First-principles data

MAX-phase Ti₂CGe / PET-OMat-S (machine-learned potential) / E_form: -0.84 eV atom⁻¹
Mg4CdSnO6 in P-3m1 / PET-OMat-S (machine-learned potential) / isotropic shear modulus μ (Hill approximation): 63.97 GPa / isotropic Young's modulus in the Voigt–Reuss–Hill (VRH) scheme: 164.9 GPa / elastic stiffness c11: 224.6 GPa / elastic stiffness c12: 72.26 GPa / elastic stiffness c13: 75.68 GPa / elastic stiffness c33: 279.5 GPa
LuVHg in Fmm2, -3% biaxial strain in the (010) plane / PBEsol / largest atomic spin magnetic moment: 2.450 μ_B / mean in-plane stress (negative in compression): -7.076 GPa
CoAg2Cu in Ama2, +2% uniaxial strain along [010] / PBEsol / unit-cell parameter a: 4.293 Å / b-axis length: 9.740 Å / c-axis length: 5.365 Å / density ρ: 10.01 g/cm^3 / mean distance to the closest neighbouring atom: 2.552 Å / shortest bond length from Cu to its first coordination sphere: 2.496 Å
dicopper selenide in Pn3̄m, at p = 3 GPa / PBEsol / calculated band gap: 1.61 eV; vs observed: Cu2Se (fluorite, Fm-3m) at ambient pressure: band gap = 1.2 eV (300 K, direct, uncertain)
TiRuTe in F4̄3m, +4.5% (111) biaxial strain / r²SCAN (remark: doubtful) / m_e*: 0.72 m₀
ordered MgS₀.₅Se₀.₃₇₅Te₀.₁₂₅ in P3m1 / GLLB-SC / hole effective mass (harmonic mean over directions): 0.514 m₀
MgZn₂O₃ in Cmc2₁, uniaxially strained by -3% along [010] / PBEsol+D3(BJ) (remark: doubtful) / hole effective mass (harmonic mean over directions): 0.803 m₀
TaMo in Cmmm, +2.25% (100) biaxial strain / r²SCAN / density of states within about 0.2 eV of the Fermi energy: 0.729 states/eV per atom / average Fermi velocity: 6.446 10⁵ m/s
SnO2 in P3121 / r2SCAN+rVV10 (remark: doubtful: it includes the strain energy of another functional's geometry) / E_form: -1.52 eV atom⁻¹; vs observed: SnO2 (cassiterite, P42/mnm): formation enthalpy = -581 kJ/mol (298 K)
BaCaBi in I4/mmm / PBEsol / E_form: -0.72 eV atom⁻¹
hafnium germanate in Cmmm / PBEsol / m_e*: 0.34 m₀
spinel zinc gallium oxide / LDA (remark: doubtful: it includes the strain energy of another functional's geometry) / E_form: -2.05 eV atom⁻¹
ordered W₀.₅Mo₀.₅ in Cmmm, -2% (100) biaxial strain / vdW-DF-cx / N(E_F): 0.552 states/eV per atom / average Fermi velocity: 8.152 10⁵ m/s
GeO2 in Cc / r²SCAN (remark: doubtful) / hole effective mass (harmonic mean over directions): 4.978 m₀
ordered Ga₀.₇₅Al₀.₂₅P₀.₇₅As₀.₂₅ in Cm, +1.5% (001) biaxial strain / PBE / unit-cell parameter a: 13.24 Å / b-axis length: 3.994 Å / c-axis length: 6.758 Å / density ρ: 3.821 g/cm^3 / mean distance to the closest neighbouring atom: 2.406 Å / shortest bond length from P to its first coordination sphere: 2.377 Å
A15 vanadium-gallium / MACE-MPA-0 (machine-learned potential) / cell volume per atom: 13.7 Å3/atom
Li8HfO6 in R-3, +1% uniaxial strain along [0001] / PBE / m_e*: 1.56 m₀
LiGaSSe in I2₁2₁2₁ / PBE (remark: without LO-TO splitting) / maximum zone-center phonon frequency (no LO-TO splitting): 350 cm^-1
IrCoNi₂Al₄ in Pmmm / rVV10 (remark: doubtful: it includes the strain energy of another functional's geometry) / E_form: -0.68 eV atom⁻¹
hafnium(IV) telluride, 2D sheet / PET-OMAD-S (machine-learned potential) (remark: without LO-TO splitting) / maximum zone-center phonon frequency (no LO-TO splitting): 186 cm^-1
BiSb₅Se₉, 2D sheet, uniaxially strained in-plane by +1.6%, normal to a shortest lattice vector / PBEsol / mean distance to the closest neighbouring atom: 2.816 Å / thickness d from the bottommost to the topmost atom: 6.825 Å / shortest bond length from Se to its first coordination sphere: 2.752 Å / maximum first-shell bond length around selenium: 3.007 Å / resulting in-plane strain in the transverse direction: -0.452 %
barium aluminum tantalate in P4/mmm, +2% biaxial (001) strain at constant perpendicular cell length / HSE06@PBE / calculated band gap: 2.76 eV
MnBiTe₃ in C2/m, [001], [010] shear strain component = +1.5% / LDA / net magnetization: 0.00 μB/atom